DFT results

[vdW-DF2] N₂H₄ on clean Cu(111), coverage 1.14 per nm², intact: min. d(N–Cu), adsorbate N to surface Cu = 2.35 Å